{"formula": "WMoTe4", "sg": "P21/m", "xc": "PBE+D3(BJ)", "volume [Å³ per atom]": 24.4}
{"formula": "trigonal MoHfN2", "sg": "P-3m1", "case": "+0.8% biaxial strain parallel to (11-20)", "xc": "r²SCAN", "volume [Å³ per atom]": 11.0}
{"formula": "orthorhombic Sr8Cs2Si3S5", "sg": "Fmm2", "xc": "GGA-PBE", "volume [Å³ per atom]": 33.4}
{"formula": "orthorhombic ZrTiGe", "sg": "Cmcm", "case": "-1.2% biaxial strain parallel to (001)", "xc": "PET-MAD-S 1.6 (machine-learned potential)", "volume [Å³ per atom]": 18.2}